DFT results

Task: estimate the optB88-vdW//r2SCAN+rVV10 result for the reaction Ru(CO)3(tmm·H)* + H2 → RuH(CO)3(tmm·H)* + H* (with that H on an atom that held the fragment) on disordered RuO2 layer on Ru(0001), with 3.8 OH per nm² (a model of ruthenium's native oxide), carrying the product of O-H* + Ru(tmm)(CO)3 → O-Ru(CO)3(tmm·H)* (supercell area of 1.57 nm²) (remark: not checked against measurements; its electronic state is in doubt; one patch of a glass that a learned potential made; the reference surface relaxed to a lower form).
Answer: activation barrier (from the adsorbed state) 1.48 eV, transition-state energy (relative to the separated reactants) 1.35 eV and reaction energy (from the separated reactants to the adsorbed products) 0.51 eV

Task: estimate the rev-vdW-DF2//r2SCAN+rVV10 result for the reaction MoO2(acac)2 → MoO2(acac)* + acac* (MoO2(acac)2 = bis(acetylacetonato)dioxomolybdenum) on amorphous WO<sub>3</sub> slab with a surface OH density of 4.1 per nm², modeling the native oxide on tungsten (supercell area of 1.46 nm²) (remark: r2SCAN+rVV10 missed its lab check on barriers; a higher saddle may lie on the way; an approximate top, which may be no true saddle; one patch of a glass that a learned potential made).
Answer: activation barrier (from the adsorbed state) 0.89 eV and transition-state energy (relative to the separated reactants) -0.42 eV

Q: What does rev-vdW-DF2//r2SCAN+rVV10 give for the reaction [C5H4N]* + MoO2Cl2 → Cl* + [C5H4N]MoO2Cl* at a full inhibitor layer of pyridine (bound by pyridine → C5H4N* + ½ H2; 4.6 per nm²) on clean Mo(110) (supercell area of 1.54 nm²) (remark: not checked against measurements; from a constrained structure, not a true saddle; the adsorbed precursor is ionized, so this holds only at about one per cell)?
A: The activation barrier (from the adsorbed state) is 1.30 eV.

Task: estimate the HSE06-D3(BJ)//r2SCAN+rVV10 result for the reaction C8H11O3Si* + H* → C8H12O3Si at a full inhibitor layer of trimethoxy(phenyl)silane (bound by SiPh(OMe)3 + H* → SiC8H11O2* + CH4O; 2.5 per nm²) on amorphous HfO<sub>2</sub> with 6.7 OH per 100 Å² of surface (supercell area of 1.19 nm²) (remark: r2SCAN+rVV10 missed its lab check on layers' densities and losses; an unconfirmed saddle; one patch of a glass that a learned potential made).
Answer: activation barrier 1.13 eV